At the r2SCAN+rVV10 level, wurtzite GaN(0001) sandwiched between short-circuited N-terminated WN(0001) electrodes (film thickness 8 cation planes, NiAs-structured WN strained in-plane to match the film, atomically sharp interfaces, single-domain state) (remark: not checked against measurements; an electrode reconstructed) shows a P⊥(mid-film)/P⊥(bulk) of 100 %.
According to r2SCAN+rVV10, a shorted capacitor of polar (Pca21) Hf0.5Zr0.5O2 (001) on Ti-ended TiN(111) and under W(110) (8 cation planes thick, ordered alloy, rock-salt TiN and bcc W strained to fit the film, abrupt single-domain model, polarization counted from cubic fluorite, polarized toward the top interface) (remark: not checked against measurements) has a P⊥(mid-film)/P⊥(bulk) of 115 %.
According to r2SCAN+rVV10, a shorted capacitor of tetragonal (P4mm) KNbO3 (001) between Pd(001) electrodes (16 cation planes thick, ending in NbO2 below and KO above, fcc Pd strained to fit the film, abrupt single-domain model, polarized toward the top interface) (remark: not checked against measurements; carriers spilled into the film in r2SCAN+rVV10, so barriers and fields reflect a pinned band edge, not the interface) has a P⊥(mid-film)/P⊥(bulk) of 109 %.
According to r2SCAN+rVV10, a wurtzite AlN(0001) capacitor with short-circuited W(110) electrodes (single-domain film of 6 cation layers, sharp interfaces, bcc W electrodes strained to the film lattice) (remark: not checked against measurements; the film is so thin that its interfaces distort its middle) has a P⊥(mid-film)/P⊥(bulk) of 102 %.
According to r2SCAN+rVV10, an orthorhombic (Pca2_1) Hf0.5Zr0.5O2(111) ferroelectric capacitor with Ru(0001) electrodes at zero bias (single-domain ordered-alloy slab with 6 cation planes, hexagonal close-packed ruthenium strained to match it, abrupt contacts, P = 0 for cubic fluorite, oxygen excess of 1/4 per outermost cation at the top contact, P directed toward it) (remark: not checked against measurements) has a P⊥(mid-film)/P⊥(bulk) of 107 %.
At the r2SCAN+rVV10 level, a shorted capacitor of tetragonal (P4mm) BaTiO3 (001) between RuO2-ended SrRuO3(001) electrodes (13 cation planes thick, ending in BaO, cubic perovskite SrRuO3 strained to fit the film, abrupt single-domain model) (remark: not checked against measurements) shows a P⊥(mid-film)/P⊥(bulk) of 43 %.
According to r2SCAN+rVV10, a shorted metal-ferroelectric-metal structure of Pca2_1 Hf0.5Zr0.5O2(001) with Ti-terminated TiN(111) as top and bottom electrodes (8 cation planes thick, ordered alloy, rock-salt TiN strained to fit the film, abrupt single-domain model, polarization counted from cubic fluorite, with Ti in place of all the outermost cations at its top interface, polarized toward the top interface) (remark: not checked against measurements; the film became distorted at an interface) has a P⊥(mid-film)/P⊥(bulk) of 95 %.
According to r2SCAN+rVV10, a shorted metal-ferroelectric-metal structure of Pca2_1 Hf0.5Zr0.5O2(111) with N-terminated MoN(0001) as top and bottom electrodes (6-cation-layer film, cation-ordered, MoN electrodes (NiAs structure) strained to the film's lattice, monodomain, sharp interfaces, polarization referenced to the cubic fluorite phase) (remark: not checked against measurements; the electrode is strained by up to 5.4%; an electrode reconstructed) has a P⊥(mid-film)/P⊥(bulk) of 84 %.
According to r2SCAN+rVV10, a shorted capacitor of tetragonal (P4mm) PbTiO3 (001) between Cr(001) electrodes (17 cation planes thick, ending in TiO2, bcc Cr strained to fit the film, abrupt single-domain model) (remark: not checked against measurements; carriers spilled into the film in r2SCAN+rVV10, so barriers and fields reflect a pinned band edge, not the interface) has a P⊥(mid-film)/P⊥(bulk) of 88 %.
At the r2SCAN+rVV10 level, FE PbTiO3 (tetragonal, P4mm, (001) orientation) contacted on both sides by TiN(001) electrodes shorted together (16 cation planes thick, ending in TiO2 below and PbO above, rock-salt TiN strained to fit the film, abrupt single-domain model, polarized away from the top interface) (remark: not checked against measurements; the electrode is strained by up to 8.1%; carriers spilled into the film in r2SCAN+rVV10, so barriers and fields reflect a pinned band edge, not the interface) shows a P⊥(mid-film)/P⊥(bulk) of 92 %.
According to r2SCAN+rVV10, a wurtzite AlN(0001) capacitor with short-circuited Cu(111) electrodes (8 cation planes in the film, lattice mismatch taken up by straining the fcc copper, sharp-interface monodomain model) (remark: not checked against measurements) has a P⊥(mid-film)/P⊥(bulk) of 99 %.
According to r2SCAN+rVV10, a polar o-phase (Pca21) Hf0.5Zr0.5O2(001) capacitor with VO2-terminated SrVO3(001) top and bottom electrodes shorted together (8 cation planes thick, ordered alloy, cubic perovskite SrVO3 strained to fit the film, abrupt single-domain model, polarization counted from cubic fluorite) (remark: not checked against measurements; the electrode is strained by up to 6.8%; an electrode reconstructed) has a P⊥(mid-film)/P⊥(bulk) of 104 %.